When a wurtzite Al0.67Sc0.33N(0001) film sandwiched between Ti-terminated TiN(111) electrodes under short-circuit conditions (8 cation planes thick, ordered alloy with zigzag chains of the rarer cation, rock-salt TiN strained to fit the film, abrupt single-domain model, with Ru in place of the metal of the electrode's first plane at its top interface) is calculated with RPBE on r2SCAN+rVV10 geometries (remark: not checked against measurements; the electrode is strained by up to 5.6%; an electrode reconstructed; such voltages were far off in lab checks, mostly with the wrong sign), the built-in voltage (top electron barrier minus bottom, at zero displacement field) is 0.51 V.
When a short-circuited Ru(0001)/Hf0.5Zr0.5O2(111)/Ru(0001) capacitor with a polar Pca2_1 film (6 cation planes thick, ordered alloy, hcp Ru strained to fit the film, abrupt single-domain model, polarization counted from cubic fluorite, with Sc in place of all the outermost cations and 1/2 O removed for each outermost cation at its top interface) is calculated with TASK on r2SCAN+rVV10 geometries (remark: not checked against measurements; such voltages were far off in lab checks, mostly with the wrong sign), the built-in voltage (top electron barrier minus bottom, at zero displacement field) is 0.25 V.
We ran r2SCAN+rVV10 on a short-circuited Mo(110)/ZrO2(001)/Mo(110) capacitor with a polar Pca2_1 film (8 cation planes thick, bcc Mo strained to fit the film, abrupt single-domain model, polarization counted from cubic fluorite, with 1 O added for each outermost cation at its top interface) (remark: not checked against measurements; such voltages were far off in lab checks, mostly with the wrong sign) and found that its built-in voltage (top electron barrier minus bottom, at zero displacement field) is 0.17 V.
When a shorted capacitor of polar (Pca21) Hf0.5Zr0.5O2 (001) between W(110) electrodes (8 cation planes thick, ordered alloy, bcc W strained to fit the film, abrupt single-domain model, polarization counted from cubic fluorite, with Hf in place of all the outermost cations at its top interface) is calculated with TASK on r2SCAN+rVV10 geometries (remark: not checked against measurements; such voltages were far off in lab checks, mostly with the wrong sign), the built-in voltage (top electron barrier minus bottom, at zero displacement field) is -0.05 V.
We ran LDA on r2SCAN+rVV10 geometries on a shorted MIM capacitor with a wurtzite Al0.67Sc0.33N(0001) dielectric and Pt(111) electrodes (8 cation planes thick, ordered alloy with zigzag chains of the rarer cation, fcc Pt strained to fit the film, abrupt single-domain model, with Ta in place of the metal of the electrode's first plane at its top interface) (remark: not checked against measurements; an electrode reconstructed; such voltages were far off in lab checks, mostly with the wrong sign) and found that its built-in voltage (top electron barrier minus bottom, at zero displacement field) is -0.67 V.
We ran LDA on r2SCAN+rVV10 geometries on a short-circuited W(110)/ZrO2(001)/W(110) capacitor with a polar Pca2_1 film (8 cation planes thick, bcc W strained to fit the film, abrupt single-domain model, polarization counted from cubic fluorite, with 1/2 N added for each outermost cation at its top interface) (remark: not checked against measurements; such voltages were far off in lab checks, mostly with the wrong sign) and found that its built-in voltage (top electron barrier minus bottom, at zero displacement field) is -0.20 V.
When a ferroelectric o-phase (Pca21) Hf0.5Zr0.5O2 (001) layer between two grounded Ti-terminated TiN (111) contacts (8 cation planes thick, ordered alloy, rock-salt TiN strained to fit the film, abrupt single-domain model, polarization counted from cubic fluorite, with W in place of all the outermost cations and 1 O added for each outermost cation at its top interface) is calculated with LDA on r2SCAN+rVV10 geometries (remark: not checked against measurements; sensitive to spin; such voltages were far off in lab checks, mostly with the wrong sign), the built-in voltage (top electron barrier minus bottom, at zero displacement field) is 1.50 V.
We ran TASK on r2SCAN+rVV10 geometries on a shorted MIM capacitor with a wurtzite AlN(0001) dielectric and Pt(111) electrodes (8 cation planes thick, fcc Pt strained to fit the film, abrupt single-domain model, with 2/3 N added for each outermost cation at its top interface) (remark: not checked against measurements; an electrode reconstructed; such voltages were far off in lab checks, mostly with the wrong sign) and found that its built-in voltage (top electron barrier minus bottom, at zero displacement field) is 0.00 V.